MgLa$_{2}$Ca (P4/mmm) by DFT-r2SCAN → mean atoms-in-molecules (AIM) charge on La 0.13 e, mean atoms-in-molecules (AIM) charge on Mg -0.94 e
La2CuInS5 (Pnma) by DFT-r2SCAN → mean atoms-in-molecules (AIM) charge on La 1.92 e, mean atoms-in-molecules (AIM) charge on Cu 0.48 e, mean atoms-in-molecules (AIM) charge on In 1.42 e, mean atoms-in-molecules (AIM) charge on S -1.15 e
Rb$_{3}$OsO$_{6}$H$_{2}$ (P2$_{1}$/m) by DFT-r2SCAN → mean atoms-in-molecules (AIM) charge on Rb 0.87 e, mean atoms-in-molecules (AIM) charge on Os 2.72 e, mean atoms-in-molecules (AIM) charge on O -1.08 e, mean atoms-in-molecules (AIM) charge on H 0.57 e
Cs2CeAg2Te4 (C2/m) by r2SCAN+rVV10 → mean atoms-in-molecules (AIM) charge on Cs 0.76 e, mean atoms-in-molecules (AIM) charge on Ag 0.10 e, mean atoms-in-molecules (AIM) charge on Ce 1.70 e, mean atoms-in-molecules (AIM) charge on Te -0.85 e
PdMgF$_{6}$ (R$\bar{3}$) by DFT-r2SCAN → mean atoms-in-molecules (AIM) charge on Mg 1.81 e, mean atoms-in-molecules (AIM) charge on Pd 1.96 e, mean atoms-in-molecules (AIM) charge on F -0.63 e
Sn$_{5}$Mn$_{2}$Yb$_{4}$ (C2/m) by DFT-r2SCAN → mean atoms-in-molecules (AIM) charge on Yb 1.34 e, mean atoms-in-molecules (AIM) charge on Mn 0.31 e, mean atoms-in-molecules (AIM) charge on Sn -1.19 e
C$_{6}$H$_{7}$ClO$_{4}$S (P2$_{1}$2$_{1}$2$_{1}$) by r2SCAN+rVV10 → mean atoms-in-molecules (AIM) charge on C 0.15 e, mean atoms-in-molecules (AIM) charge on H 0.08 e, mean atoms-in-molecules (AIM) charge on O -1.29 e, mean atoms-in-molecules (AIM) charge on S 3.93 e, mean atoms-in-molecules (AIM) charge on Cl -0.25 e
PaMnKSe$_{4}$ (P2$_{1}$/m) by r2SCAN+rVV10 → mean atoms-in-molecules (AIM) charge on K 0.84 e, mean atoms-in-molecules (AIM) charge on Mn 1.04 e, mean atoms-in-molecules (AIM) charge on Pa 2.15 e, mean atoms-in-molecules (AIM) charge on Se -1.01 e
Cs4CaGe3Br12 (Im-3m) by r2SCAN+rVV10 → mean atoms-in-molecules (AIM) charge on Cs 0.87 e, mean atoms-in-molecules (AIM) charge on Ca 1.53 e, mean atoms-in-molecules (AIM) charge on Ge 1.02 e, mean atoms-in-molecules (AIM) charge on Br -0.67 e
Mg3Pd2Ga7 (C2/c) by DFT-r2SCAN → mean atoms-in-molecules (AIM) charge on Mg 1.57 e, mean atoms-in-molecules (AIM) charge on Pd -1.47 e, mean atoms-in-molecules (AIM) charge on Ga -0.25 e
Au6Zn2Ge (C2/m) by DFT-r2SCAN → mean atoms-in-molecules (AIM) charge on Au -0.31 e, mean atoms-in-molecules (AIM) charge on Zn 0.67 e, mean atoms-in-molecules (AIM) charge on Ge 0.52 e
MnTeS$_{2}$ (P2/m) by r2SCAN+rVV10 → mean atoms-in-molecules (AIM) charge on Mn 1.33 e, mean atoms-in-molecules (AIM) charge on Te 0.08 e, mean atoms-in-molecules (AIM) charge on S -0.70 e
Al$_{12}$Ni$_{7}$Y$_{2}$ (P$\bar{6}$) by DFT-r2SCAN → mean atoms-in-molecules (AIM) charge on Y 1.67 e, mean atoms-in-molecules (AIM) charge on Ni -2.88 e, mean atoms-in-molecules (AIM) charge on Al 1.40 e
Al$_{7}$Zn$_{2}$ (P$\bar{3}$1m) by DFT-r2SCAN → mean atoms-in-molecules (AIM) charge on Zn -0.46 e, mean atoms-in-molecules (AIM) charge on Al 0.13 e
AlMnHf (Amm2) by DFT-r2SCAN → mean atoms-in-molecules (AIM) charge on Hf 1.08 e, mean atoms-in-molecules (AIM) charge on Mn -0.87 e, mean atoms-in-molecules (AIM) charge on Al -0.21 e
HgSrRbBr$_{5}$ (C2/c) by r2SCAN+rVV10 → mean atoms-in-molecules (AIM) charge on Rb 0.87 e, mean atoms-in-molecules (AIM) charge on Sr 1.59 e, mean atoms-in-molecules (AIM) charge on Hg 0.72 e, mean atoms-in-molecules (AIM) charge on Br -0.64 e
CuNi$_{5}$Ge$_{2}$ (Pbam) by DFT-r2SCAN → mean atoms-in-molecules (AIM) charge on Ni -0.08 e, mean atoms-in-molecules (AIM) charge on Cu 0.04 e, mean atoms-in-molecules (AIM) charge on Ge 0.18 e
Mo$_{3}$Sc$_{4}$ (Cmme) by DFT-r2SCAN → mean atoms-in-molecules (AIM) charge on Sc 1.16 e, mean atoms-in-molecules (AIM) charge on Mo -1.55 e
Zn$_{2}$Mg$_{10}$La (Fmmm) by DFT-r2SCAN → mean atoms-in-molecules (AIM) charge on La 1.07 e, mean atoms-in-molecules (AIM) charge on Zn -2.61 e
ZnPtY$_{2}$ (Fm$\bar{3}$m) by DFT-r2SCAN → mean atoms-in-molecules (AIM) charge on Y 1.64 e, mean atoms-in-molecules (AIM) charge on Pt -2.32 e, mean atoms-in-molecules (AIM) charge on Zn -0.97 e
GaNi$_{5}$Si (P4/mmm) by DFT-r2SCAN → mean atoms-in-molecules (AIM) charge on Ni -0.21 e, mean atoms-in-molecules (AIM) charge on Ga 0.43 e, mean atoms-in-molecules (AIM) charge on Si 0.63 e
PdCoZr$_{4}$As$_{2}$ (Pm) by DFT-r2SCAN → mean atoms-in-molecules (AIM) charge on Zr 1.51 e, mean atoms-in-molecules (AIM) charge on Co -1.41 e, mean atoms-in-molecules (AIM) charge on Pd -1.62 e, mean atoms-in-molecules (AIM) charge on As -1.51 e
Ba8P5Se (I-4) by r2SCAN+rVV10 → mean atoms-in-molecules (AIM) charge on Ba 1.29 e, mean atoms-in-molecules (AIM) charge on P -1.78 e, mean atoms-in-molecules (AIM) charge on Se -1.44 e
Cu$_{4}$PtLa$_{2}$Ge$_{3}$ (P$\bar{4}$m2) by DFT-r2SCAN → mean atoms-in-molecules (AIM) charge on La 1.59 e, mean atoms-in-molecules (AIM) charge on Pt -0.96 e, mean atoms-in-molecules (AIM) charge on Cu -0.18 e, mean atoms-in-molecules (AIM) charge on Ge -0.50 e
Ni$_{6}$CoW$_{2}$ (C2/m) by DFT-r2SCAN → mean atoms-in-molecules (AIM) charge on W 0.74 e, mean atoms-in-molecules (AIM) charge on Co -0.20 e, mean atoms-in-molecules (AIM) charge on Ni -0.22 e
NiMgSi (P4/nmm) by DFT-r2SCAN → mean atoms-in-molecules (AIM) charge on Mg 1.59 e, mean atoms-in-molecules (AIM) charge on Ni -0.71 e, mean atoms-in-molecules (AIM) charge on Si -0.88 e
Ga$_{2}$Ca$_{5}$P$_{6}$ (Pbam) by DFT-r2SCAN → mean atoms-in-molecules (AIM) charge on Ca 1.43 e, mean atoms-in-molecules (AIM) charge on Ga 0.69 e, mean atoms-in-molecules (AIM) charge on P -1.42 e
C4H12F3FeN2O4S (P-1) by r2SCAN+rVV10 → mean atoms-in-molecules (AIM) charge on F -0.75 e
EuK$_{2}$I$_{4}$ (Pbam) by r2SCAN+rVV10 → mean atoms-in-molecules (AIM) charge on K 0.84 e, mean atoms-in-molecules (AIM) charge on Eu 1.48 e, mean atoms-in-molecules (AIM) charge on I -0.79 e
Hf4Rh7Sn6 (Im-3m) by DFT-r2SCAN → mean atoms-in-molecules (AIM) charge on Hf 1.69 e, mean atoms-in-molecules (AIM) charge on Rh -0.98 e, mean atoms-in-molecules (AIM) charge on Sn 0.02 e
InYTe$_{2}$ (R$\bar{3}$m) by r2SCAN+rVV10 → mean atoms-in-molecules (AIM) charge on Y 1.83 e, mean atoms-in-molecules (AIM) charge on In 0.57 e, mean atoms-in-molecules (AIM) charge on Te -1.20 e
PuAgRb$_{2}$Br$_{6}$ (P2$_{1}$/c) by r2SCAN+U → mean atoms-in-molecules (AIM) charge on Rb 0.87 e, mean atoms-in-molecules (AIM) charge on Ag 0.57 e, mean atoms-in-molecules (AIM) charge on Pu 1.92 e, mean atoms-in-molecules (AIM) charge on Br -0.70 e